First-principles data

formula, space group, case, theory, calculated band gap E_g [eV]
orthorhombic SrPb2Se3, Immm, -, HSE06, 1.85
Pb2Zn3S5, R3m, at 4.5 GPa, GW (G₀W₀@r2SCAN), 1.08
rhombohedral In6AlP3As4, R3m, at p = 3 GPa, HSE06, 0.00
hexagonal LuZr8, P6/mmm, -, HSE06, 0.00
orthorhombic Ga2AlN2Sb, Imm2, -, rMS-RPBEl, 0.00
orthorhombic BaNiGe2, Cmcm, -, HSE06, 0.00
tetragonal ZnRhSi2, P4/nmm, uniaxially strained by +4.5% along [010], LDA, 0.00
monoclinic C14H20CuF12N2O2, P2/c, -, HSE06+D3(BJ), 3.79